Within EAM (force field), AuCu2Mg (space group I-4m2) is found to have a mean atomic volume of 15.7 Å³ per atom.

orthorhombic ZrPt6Ag (space group Cmmm) (Cmmm order) was studied in PBEsol, where its mean atomic volume equals 15.6 Å³ per atom.

monoclinic In3Al2PSb4 (space group C2) was studied in PET-OMAD-S (machine-learned potential), where its mean atomic volume equals 30.1 Å³ per atom.

Within rev-vdW-DF2, orthorhombic SnMoS4 (space group Pmma) (-0.8% biaxial strain in the (010) plane) is found to have a mean atomic volume of 19.7 Å³ per atom.

trigonal Pt3Pd2Cu (space group P-3m1) was studied in PET-OMat-S (machine-learned potential), where its mean atomic volume equals 14.9 Å³ per atom.

triclinic CuAgAl2Te4 (space group P1) (+3% biaxial strain in the (001) plane) was studied in r2SCAN, where its mean atomic volume equals 30.2 Å³ per atom.

LaPt5As (space group P4/mmm) was studied in OFR2, where its mean atomic volume equals 17.7 Å³ per atom.

orthorhombic CBr2O4 (space group Pna21) was studied in rVV10, where its mean atomic volume equals 16.5 Å³ per atom.